Within r2SCAN+rVV10, monoclinic C4H8ClN in P2_1/c, No. 14 is found to have an average net Bader charge per C atom of 0.02 e.